Computed values

* Si segregated to the Ir(111)/Ru(0001) coherent interface, replacing one Ir atom 3.3 Å from the interface, one solute per 0.77 nm², 1:1 commensurate surface cells, twist angle 0°, in-plane strains of 0.5% and 0.5% in Ru: DFT-r2SCAN (remark: not checked against measurements; an idealized interface, with no sites tried inside the Ru) impurity segregation energy with respect to the substitutional position in bulk Ir (negative = attractive) 0.02 eV
* interfacial S in the Ir(111)/N-TaN(0001) coincidence interface (N-terminated TaN, WC structure type), interfacial solute density of one atom per 1.02 nm², 16:13 surface cells in coincidence at 13.9°, TaN side strained by 2.7% and 2.7%: DFT-PBEsol (remark: not checked against measurements; an idealized interface, with no sites tried inside the TaN) E_seg at the most favorable segregation site, relative to a substitutional site in bulk Ir (negative if bound) -2.47 eV
* Ni segregant at the Al-terminated Ir(111)/α-Al2O3(0001) coincidence interface, solute replacing the most open Ir atom, one per 0.77 nm², 3:1 surface-cell coincidence, 30° rotation, strain on Al2O3 -1.1% and -1.1%: DFT-r2SCAN (remark: not checked against measurements; an idealized interface, with no sites tried inside the Al2O3; the cell's two interfaces act on each other across the thin layer) impurity segregation energy with respect to the substitutional position in bulk Ir (negative = attractive) -0.28 eV
* Si at the Ir(111)/bcc Ta(110) coincidence interface, area per solute 0.77 nm², surface cell ratio 6:5, relative rotation 19.5°, residual Ta strain 0.8% / -1.3%: DFT-r2SCAN (remark: not checked against measurements; an idealized interface, with no sites tried inside the Ta) E_seg at the most favorable segregation site, relative to a substitutional site in bulk Ir (negative if bound) -0.25 eV
* Nb impurity at the Sigma 11 (113) symmetric tilt boundary about [1-10] in fcc Ir, solute on the most highly compressed Ir site, 0.86 nm² of boundary per solute atom: DFT-r2SCAN (remark: this method missed its lab check) impurity segregation energy with respect to the substitutional position in bulk Ir (negative = attractive) 0.07 eV
* interfacial Cu at coincident Ir(111)/Ti(0001), solute on the most compressed Ir position, 1 solute per 1.02 nm² of interface area, 16:13 surface unit-cell matching, 13.9° relative rotation, Ti strains 2.7% and 2.7%: DFT-r2SCAN (remark: not checked against measurements; an idealized interface, with no sites tried inside the Ti; the interface's composition is only metastable; a lower structure may exist) impurity segregation energy with respect to the substitutional position in bulk Ir (negative = attractive) -0.34 eV
* interfacial Ni in the Ir(111)/SiO2(0001) coincidence interface (crystalline SiO2, α-quartz structure, O-terminated), most stable interstitial configuration, interfacial area of 0.83 nm² per solute, 13:4 surface-cell matching, rotated 13.9°, strains of -0.4% and -0.4% applied to SiO2: DFT-r2SCAN (remark: not checked against measurements; an idealized interface, with no sites tried inside the SiO2; the partner has distorted; may depend strongly on the coverage) impurity segregation energy with respect to the substitutional position in bulk Ir (negative = attractive) -1.31 eV